First-principles data

Within DFT (r2SCAN), Ni₂Co₄Nb₅Ti in Imm2, #44 is found to have a mean nearest-neighbour (NN) distance of nickel for a coordination number of 13 of 2.749 Å.
Within DFT (r2SCAN), a neutral Al-on-Ru antisite in RuCuAl3 in I4mm (25-atom cell) is found to have an average outward displacement of the defect's nearest neighbors of 0.037 Å and a maximum host-atom displacement Δr_max of 0.133 Å.
The (11-20) face of MnTlAsI₆ in P312, #149 (3.7 Å film) was studied in hybrid DFT (HSE06), where its E_vac − E_CBM equals 4.1 eV.
Within hybrid DFT (HSE06), the (110) face of Ni₄Sc₅Mg in P4/mmm, #123 (4.5 Å film) is found to have a WF of 3.2 eV.